DFT results

At the PET-MAD-S 1.6 (machine-learned potential) level, Y$_{3}$PbC (yttrium lead carbide) (No. 221) shows a longitudinal wave velocity of the polycrystalline aggregate of 4.823 km/s, an aggregate shear-wave velocity V$_{S}$ of 2.923 km/s and a Debye temperature from elastic constants of 334.8 K.
According to GGA-PBEsol, CaMn2NP (Cmcm) has a longitudinal wave velocity of the polycrystalline aggregate of 7.426 km/s, an aggregate shear-wave velocity V$_{S}$ of 4.073 km/s and a Debye temperature from elastic constants of 584.9 K.